DFT results

Q: What does GGA-PBEsol give for TiRuNi$_{3}$Al$_{3}$ (#38)?
A: The cell volume per atom is 12.5 Å^3/atom.

Task: estimate the HSE result for Mg$_{2}$HgSe$_{2}$Te (#8).
Answer: calculated E$_{g}$ 1.93 eV

Task: estimate the CAM-B3LYP result for Rb$_{2}$LiHoF$_{6}$ (#225).
Answer: net spin moment 0.40 μB/atom

Task: estimate the r²SCAN result for Pd5PbAs (P4/mmm).
Answer: formation energy -0.37 eV per atom